1. HfZr₂VN₄ [No. 25]: DFT (PBEsol) total magnetic moment per atom 0.1 μ_B/atom